Computed values

[a collision-limit estimate on ωB97M-V//PBE0-D3(BJ)] gas-phase reaction ScCp2(nPr) → ScCp2 + nPr (remark: not checked against measurements): upper limit of log10 k∞ (k∞ in s⁻¹) at 200 °C = -6.5, upper limit of log10 k∞ (k∞ in s⁻¹) at 300 °C = -1.8, upper limit of log10 k∞ (k∞ in s⁻¹) at 400 °C = 1.5
[ωB97M-V/SMD//B3LYP-D4] aqueous cleavage of the Si-O bond of Si(CH3)3-OSi(OH)3 (a cluster model of a silylated oxide or low-k film) by water (helped by acetic acid), direct reaction in 1 M etchant without forming an adduct, 3 extra explicit solvent waters (remark: this method missed its lab check): relative Gibbs energy of the pre-reactive complex (25 °C, separated reactants as zero) = 8.9 kJ/mol, Gibbs energy of the transition state relative to the separated reactants (Si-O forms, Si-O breaks and H transfer, 25 °C) = 89.2 kJ/mol, ΔGPC relative to isolated reactants (T = 25 °C) = 26.7 kJ/mol
[r2SCAN on rescaled PBEsol geometries] cobalt in P6₃/mmc, cleavage through a sheet of Sb on Co sites in the (0001) plane, Γ_Sb = 4.78 nm⁻² (1 per 4 primitive 2D cells), cell charge q = 0, cleaved between atomic planes spaced by 1.98 Å (remark: the same calculation in PBEsol missed its lab check): change in relaxed work of separation per Sb atom (bulk-to-surface segregation energy, negative if embrittling) = -2.58 eV, relative change in relaxed work of separation with respect to the pure crystal = -44.6 %
[PBE0-D3(BJ)] gas-phase reaction Ir(acac)(CO)2 → Ir(CO)2 + acac, acac: acetylacetonato: r(Ir-O), leaving ligand, reactant geometry = 2.024 Å, overall Wiberg-Mayer bond order between the leaving ligand and the rest of the complex = 0.68, Σq_Bader over the atoms of the leaving ligand, reactant state = -0.58 e, electronic dissociation energy with fragments kept at their geometries in the reactant = 595 kJ/mol
[r2SCAN] a-Ga₂O₃, Ga atom (bonded to 5 O at 1.87 to 2.14 Å), defect-free, melt-quenched sample 3 (remark: such values missed their lab check; a learned potential made the glass): C_Q (e²qQ/h) of ⁷¹Ga = -17.5 MHz, EFG asymmetry parameter η = 0.34
[r2SCAN] amorphous multicomponent oxide with In, Ga and Zn cations in a mole ratio of 1:3:2, O atom (bonded to 2 In and 1 Zn; 2.86 Å from the defect) at interstitial H (charge +1; as a hydroxyl; nearest metals Ga at 2.4 Å, Zn at 2.5 Å, Ga at 2.9 Å, In at 3.0 Å and In at 3.0 Å) (remark: such values missed their lab check; a learned potential made the glass): ¹⁷O NMR quadrupolar coupling parameter C_Q = 6.29 MHz, EFG asymmetry parameter η = 0.20
[harmonic transition-state theory on rev-vdW-DF2] step in which adsorbed Al(C₂H₅)₂ and adsorbed CuI react to give adsorbed Al(C₂H₅)₂I and adsorbed Cu on Al-terminated θ-CuAl₂(001) (remark: this method missed its lab check on barriers; the surface itself rearranges): log₁₀(k_−1/s⁻¹), reverse step, per site with θ = 1 for each reacting adsorbate, T = 300 °C = 6.8
[B2GP-PLYP-D3(BJ)//ωB97X-D3(BJ)] gas-phase dissociation BMe2(OH2) → BMe2 + H2O (remark: not checked against measurements): D_0 = 0.14 eV
[r2SCAN + Landauer transport] the Σ17 (334)[1-10] symmetric tilt grain boundary in fcc Ag (remark: this method missed its lab check; a lower structure may exist; may depend on the cell's size; the boundary changed form in its last relaxation): specific resistance (resistance × area) = 0.102 fΩ m², electron reflection coefficient R (mean) = 8.13 %, conductance per area from the Landauer formula = 0.7942 ×10¹⁵ S/m²
[r2SCAN] InP in F-43m, in uniaxial strain normal to (110), lateral lattice held: P-wave modulus M at small strain = 121 GPa
[ωB97X-D3(BJ)] gaseous SiH2ClBr⁻, doublet, anion of: bromochlorosilane: zero-point vibrational energy (ZPVE) = 0.483 eV, lowest harmonic vibrational frequency = 137 1/cm, highest vibrational frequency in the harmonic approximation = 2191 1/cm
[rev-vdW-DF2] interstitial O at the coincidence interface of Si-terminated CoSi2(111) with two sheets of graphene, one solute atom per 1.10 nm², matched at 3:7 surface cells, rotated by 10.9°, graphene strained by 0.1% and 0.1% (remark: the same calculation in r2SCAN missed its lab check; an idealized interface, with no sites tried inside the graphene): Rice-Wang embrittlement energy per solute atom, signed negative for embrittlers and positive for cohesion enhancers, solute ending up on the CoSi₂ fracture surface = -0.10 eV
[PBEsol + Boltzmann transport with a constant mean free path] Lu4Ni13C4 in Cmmm, r2SCAN structure, axes c < a < b (remark: not checked against measurements): transverse orbital magnetoresistance Δρ/ρ at Bλ = 100 T nm (averaged over three axes) = 4.1 %, transverse orbital magnetoresistance Δρ/ρ at Bλ = 1000 T nm (averaged over three axes) = 72 %, three-axis-averaged longitudinal orbital magnetoresistance at Bλ = 100 T·nm = 1.5 %, three-axis-averaged longitudinal orbital magnetoresistance at Bλ = 1000 T·nm = 22 %
[optB88-vdW//rev-vdW-DF2] elementary step CH₃C(CH₂)CHC(CH₃)CH₂O* + * → CH₃C(CH)CHC(CH₃)CH₂O* + H* on Ru(0001) (remark: not checked against measurements): reaction energy at infinite separation of the adsorbed species = -0.47 eV
[PBEsol on HSE06 geometries] diamond cubic silicon in Fd3̄m, vacancy–vacancy complex (V_Si–V_Si), charge -1, spin 1/2, about Cs symmetry, nucleus: Si with 3 Si at 2.37 to 2.44 Å, 4.36 Å from the atom with the most spin, mean of 2 alike (remark: the ground state is unsure; may not be the lowest state of this charge; another electronic state than HSE06's; may be spin-contaminated; not the lowest state that a search found; the isotropic part lacks core polarization): ²⁹Si isotropic hyperfine coupling constant = -174 MHz, anisotropic ²⁹Si hyperfine constant b (A∥ = a + 2b) = -7.39 MHz
[HSE06 ΔSCF on r2SCAN+rVV10 geometries] amorphous SiO2 with 4.1 OH per nm², O atom (in a molecule with no bond to the surface; bonded to C and Si; one of 4 alike) of intact adsorbed Si(OEt)4, coverage 0.69 per nm² (remark: its lab check passed, but had no case like this; one small patch, and a learned potential made the glass; the surface is metastable, as it has a lower form): O 1s binding energy (referenced to the vacuum level of the adsorbate-free surface, calibrated to one measured line) = 537.91 eV, oxygen 1s core-electron binding energy shift (ΔCEBE) from the same level in the substrate = -0.26 eV
[transition-state theory with Eckart tunneling on PW6B95-D3(BJ)//ωB97X-D3(BJ)] the gas-phase insertion MoO2Cl2 + SiF2 → MoO2(SiClF2)Cl (remark: the same calculation in ωB97M-V missed its lab check on rates; a lower saddle may exist; may be far slower at low pressure): log₁₀ of the second-order rate constant (cm³ molecule⁻¹ s⁻¹) in the infinite-pressure limit at 100 °C = -14.7, log₁₀ of the second-order rate constant (cm³ molecule⁻¹ s⁻¹) in the infinite-pressure limit at 200 °C = -14.7, log₁₀ of the second-order rate constant (cm³ molecule⁻¹ s⁻¹) in the infinite-pressure limit at 300 °C = -14.7, log₁₀ of the second-order rate constant (cm³ molecule⁻¹ s⁻¹) in the infinite-pressure limit at 400 °C = -14.6
[HSE06] monoclinic hafnium oxide, vacancy–vacancy complex (V_O–V_O), charge +1, spin 1/2, on the O site with 4 Hf at a mean 2.20 Å and the O site with 3 Hf at a mean 2.08 Å, about C1 symmetry, nucleus: O with 4 Hf at 2.16 to 2.27 Å, 6.05 Å from the atom with the most spin: oxygen-17 hyperfine interaction tensor eigenvalue closest to zero = -7.52 MHz, ¹⁷O HFC principal value Aii (second largest in magnitude) = -7.66 MHz, ¹⁷O A-tensor eigenvalue of largest magnitude = -11.2 MHz, A_iso^core(¹⁷O) = 0.74 MHz
[HSE06-D3(BJ)//r2SCAN+rVV10] Si₃N₄ (amorphous, surface F: 4.3 nm⁻², surface NH: 4.3 nm⁻²), etch step (*N)3SiF + COF2(g) → (*N)2SiF2 + *N(COF) (COF2 breaking the Si-N back bond), fourfold-coordinated Si, initially 1.58 Å from F and 1.73/1.77/1.80 Å from its N neighbors, 1.77 Å bond dissociates, 1.16 nm² simulation cell (remark: not checked against measurements; one patch of a glass that a learned potential made; one site of one small amorphous model; the surface is metastable, as it has a lower form): E_ads of the reactant (negative if bound) = -0.49 eV, reaction energy E_rxn of product formation at the best site located, referenced to infinitely separated reactants = -1.31 eV
[ωB97M-V/SMD//B3LYP-D4 with no outer waters] aqueous [Sr(H2PO4)(H2O)7]⁺, square antiprismatic, singlet, ligand bound by 1 phosphoryl O, protonated at phosphoryl O ×2; ligand, in any protonation state: phosphate: Wiberg bond order from Sr to the ligand's phosphoryl O = 0.06, lowest Sr–O(H2O) WBI = 0.04, largest Sr–water Wiberg bond order = 0.05
[DD-PBE0 on HSE06 geometries] 4H-silicon carbide in P6₃mc, Ti interstitial (Tiᵢ), 4H polytype, charge +3, spin 1/2, about Cs symmetry, nucleus: Si with 4 C at 1.84 to 1.97 Å and 1 Ti at 2.54 Å, 2.54 Å from the atom with the most spin (remark: the isotropic part lacks core polarization): ²⁹Si isotropic hyperfine coupling constant = 3.87 MHz, anisotropic ²⁹Si hyperfine constant b (A∥ = a + 2b) = 0.71 MHz
[r2SCAN] low-density amorphous InGaZnO₄ (4.75 g/cm³), O atom (bonded to 1 In and 2 Ga; 2.14 Å from the defect) at interstitial H (charge +1; as a hydroxyl; nearest metals Zn at 2.4 Å, In at 2.5 Å, Zn at 2.6 Å, Ga at 3.3 Å and Ga at 3.7 Å) (remark: such values missed their lab check; a learned potential made the glass): ¹⁷O NMR quadrupolar coupling parameter C_Q = 3.95 MHz, EFG asymmetry parameter η = 0.83
[harmonic transition-state theory on r2SCAN+rVV10//rev-vdW-DF2] Ti(HBr)(NH)Br* → Ti(NH)Br* + HBr* on N/Ti-terminated TiN(100) (remark: the same calculation in rev-vdW-DF2 missed its lab check on barriers; freeing the products takes more than this barrier; a reactant or product has no intact minimum): decadic logarithm of the forward rate coefficient in s⁻¹ at 200 °C = 11.9, decadic logarithm of the forward rate coefficient in s⁻¹ at 300 °C = 12.0, decadic logarithm of the forward rate coefficient in s⁻¹ at 400 °C = 12.1
[B3LYP-D4/C-PCM] oxidative attack of H₂O₂ on the Ge–Si bond of the Ge(OH)₃–SiH₃ cluster model of SiGe in water, reactants plus 3 explicit H2O, etchant conc. 1 M, multistep oxidative route (remark: this method missed its lab check; ωB97M-V's barriers for Ge and SiGe are far above those from measured etch rates): ΔG at 25 °C from the lower to the upper of the two points defining the ωB97M-V barrier = 76.4 kJ/mol
[ωB97M-V//ωB97X-D3(BJ)] gas-phase dissociation GeCl3(OSiMe3)⁻ → GeCl2(OSiMe3) + Cl⁻ (remark: not checked against measurements): D(0 K) = 1.99 eV
[CCSD(T)//ωB97X-D3(BJ)] electron-impact fragmentation of MoOF₂ gas into the cation MoF₂⁺ and the atomic anion O⁻ (remark: not checked against measurements; some of this molecule's thresholds have a large triples correction): 0 K thermochemical limit for the reaction = 14.32 eV
[optB88-vdW//rev-vdW-DF2] the reaction C2H5* → CH3CH* + H* on Mo(321) (remark: not checked against measurements): reaction energy at infinite separation of the adsorbed species = 0.00 eV
[ωB97M-V//ωB97X-D3(BJ)] gas-phase dissociation Sn(tBu)⁻ → Sn⁻ + tBu (remark: not checked against measurements): D(0 K) = 1.64 eV
[r2SCAN molecular dynamics] bare Si0.5Ge0.5(100), with buckled dimers (p(2×2)), recoil ejection of Si from the surface, kick along the outward normal to the Si atom, which has 3 Si-Ge bonds to the surface and lies 0.88 Å below the highest atom, 1.22 nm² cell at 0 K (remark: not checked against measurements; from the kinematics of one elastic head-on hit from behind, so not a sputtering threshold): minimum incident He ion energy to reach the recoil threshold = 14.3 eV, minimum incident Ne ion energy to reach the recoil threshold = 6.40 eV, minimum incident Ar ion energy to reach the recoil threshold = 6.42 eV, minimum incident Kr ion energy to reach the recoil threshold = 8.28 eV, minimum incident Xe ion energy to reach the recoil threshold = 10.7 eV, minimum electron kinetic energy needed to reach the recoil threshold = 74.3 keV
[HSE06+D3(BJ)//r2SCAN+rVV10] isolated ruthenium adatom on the clean (0001) face of alpha-phase Al₂O₃, unreacted with the surface (remark: the same calculation in r2SCAN+rVV10 missed its lab check): binding energy relative to the free atom (positive = bound) = 1.65 eV
[r2SCAN on r2SCAN+rVV10 geometries] ZrO₂(1̄11) (monoclinic, hydroxylated, bridging OH at 4.5 nm⁻²), reacted HfCp(NMe2)3 (turned into C11H24HfN3 (with H from the slab, on O)), surface coverage 0.75 nm⁻² (remark: other products may be lower): ΔVL on adsorption with respect to the adsorbate-free substrate = -0.43 eV
[r2SCAN] HZO in Pc, Co-for-Hf substitution (Co_Hf), spin magnetic moments of 3 and 2 μB in charge states -2 and -3, respectively: mass-weighted structural difference ΔQ = (Σ mi ΔR_i²)^½ between charge states -2 and -3 = 5.04 amu^½ Å, maximum atomic displacement between charge states -2 and -3 = 0.55 Å